formula; space group; system; method; remark; e²qQ/h of ⁴⁷Ti [MHz]
monoclinic HfO2; P21/c; F on O's site next to Ti on Hf's site, charge -1, spin 1, on the O site with 3 Hf at a mean 2.08 Å, about C1 symmetry, nucleus: Ti with 6 O at 2.13 to 2.34 Å and 1 F at 2.22 Å, part of the defect and with the most spin; PBEsol on HSE06 geometries; not checked against measurements; 18.1